When SiH3Cl on hydroxylated α-quartz SiO2(0001) with 9.7 geminal (Q2) silanols per nm² (molecular adsorbate, areal density 0.70 nm⁻²) is calculated with ωB97M-V//r²SCAN+rVV10 (remark: the same calculation in r2SCAN+rVV10 missed its lab check), the adsorbate binding energy E_b (more negative = stronger binding) is -0.32 eV. We ran r²SCAN+rVV10 on MeSH adsorbed on Si(100)-(2×1), with one Cl on each dimer atom (molecular adsorbate, areal density 0.85 nm⁻²) (remark: not checked against measurements) and found that its adsorbate binding energy E_b (more negative = stronger binding) is -0.23 eV. When TiCl4 adsorbed on AlN(0001) with NH2 on 3/4 of the top Al atoms and NH3 on the remaining 1/4 (molecular adsorbate, areal density 1.00 nm⁻²) is calculated with ωB97M-V//r²SCAN+rVV10 (remark: not checked against measurements; the slab has an unscreened polarization field), the adsorbate binding energy E_b (more negative = stronger binding) is -0.49 eV. When atomic Cl on C-precovered Mo(110) (5.3 C/nm²) (periodic surface cell of 1.12 square nanometres) is calculated with optB88-vdW//rev-vdW-DF2 (remark: the same calculation in rev-vdW-DF2 missed its lab check on clean surfaces; the surface itself rearranges; the layer has a lower arrangement that the search missed), the adsorption energy ΔE_ads (exothermic negative) is -4.37 eV and the change in E_ads with respect to the pristine surface (positive = less strongly bound) is 0.00 eV. When WCl6 on fluorinated monoclinic HfO2(-111) with 18.3 F/nm² (molecular adsorbate, areal density 0.76 nm⁻²) is calculated with r²SCAN+rVV10 (remark: not checked against measurements; the surface is metastable, as it has a lower form), the adsorbate binding energy E_b (more negative = stronger binding) is -0.53 eV. We ran vdW-DF2 on MeNH2 adsorbed on Ru(0001), with a quarter layer of O in hcp hollows (2×2) (coverage 0.99 per nm², intact) (remark: not checked against measurements) and found that its adsorbate binding energy E_b (more negative = stronger binding) is -1.30 eV. When B2H6 on β-Si3N4(0001) with surface coverages of 6.0 OH/nm² and 6.0 NH/nm² (molecular adsorbate, areal density 0.67 nm⁻²) is calculated with r²SCAN+rVV10 (remark: not checked against measurements; the surface is metastable, as it has a lower form), the adsorbate binding energy E_b (more negative = stronger binding) is -0.30 eV. When Cl2 on an amorphous Al2O3 film surface with [OH] = 7.2 nm⁻² (molecular adsorbate, areal density 0.90 nm⁻²) is calculated with rev-vdW-DF2//r²SCAN+rVV10 (remark: not checked against measurements; one small patch, and a learned potential made the glass; the surface is metastable, as it has a lower form), the adsorbate binding energy E_b (more negative = stronger binding) is -0.62 eV. We ran r²SCAN+rVV10 on Al2Cl6 on clean Cu(111) (molecular adsorbate, areal density 1.14 nm⁻²) (remark: this method missed its lab check; partly dissociated, with a bond stretched by over 18%; at best metastable, as a reacted form is lower in r2SCAN+rVV10) and found that its adsorbate binding energy E_b (more negative = stronger binding) is -1.77 eV. We ran vdW-DF2 on tBuNH2 adsorbed on bare NiSi(010), in the setting Pnma, whose b is the shortest axis (coverage 0.89 per nm², intact) (remark: not checked against measurements; the thin slab distorts; the surface is metastable, as it has a lower form) and found that its adsorbate binding energy E_b (more negative = stronger binding) is -1.07 eV. When HI on TaSi2(10-12) with Si termination and an I precoverage of 6.5 per nm² (periodic surface cell of 1.53 square nanometres) is calculated with rev-vdW-DF2 (remark: this method missed its lab check on clean surfaces; the surface itself rearranges; an adsorbed state may be short-lived; the search may have missed a lower arrangement of the layer), the adsorption energy ΔE_ads (exothermic negative) is -0.29 eV and the change in E_ads with respect to the pristine surface (positive = less strongly bound) is 0.05 eV. When SiMe3Cl adsorbed on bare monoclinic ZrO2(-111) (coverage 0.75 per nm², intact) is calculated with r²SCAN+rVV10 (remark: not checked against measurements; at best metastable, as a reacted form is lower in r2SCAN+rVV10), the adsorbate binding energy E_b (more negative = stronger binding) is -0.84 eV. We ran vdW-DF2 on the SiH4/ZrN(100) adsorption system with a bare substrate (molecular adsorbate, areal density 0.73 nm⁻²) (remark: the same calculation in r2SCAN+rVV10 missed its lab check) and found that its adsorbate binding energy E_b (more negative = stronger binding) is -0.38 eV. When H2S on the bare surface of amorphous InGaZnO4 (molecular adsorbate, areal density 0.86 nm⁻²) is calculated with rev-vdW-DF2//r²SCAN+rVV10 (remark: not checked against measurements; one small patch, and a learned potential made the glass; at best metastable, as a reacted form is lower in r2SCAN+rVV10), the adsorbate binding energy E_b (more negative = stronger binding) is -0.78 eV. We ran rev-vdW-DF2 on CO on the bare (001) surface of TiSi2 in the C54 structure (molecular adsorbate, areal density 0.64 nm⁻²) (remark: not checked against measurements; the thin slab distorts; the surface is metastable, as it has a lower form) and found that its adsorbate binding energy E_b (more negative = stronger binding) is -1.91 eV. We ran HSE06-D3//r²SCAN+rVV10 on W(CO)6 on 2×1-reconstructed Si0.5Ge0.5(100) with both atoms of each dimer capped by one Cl (molecular adsorbate, areal density 0.82 nm⁻²) (remark: not checked against measurements; one random arrangement of the alloy) and found that its adsorbate binding energy E_b (more negative = stronger binding) is -0.51 eV.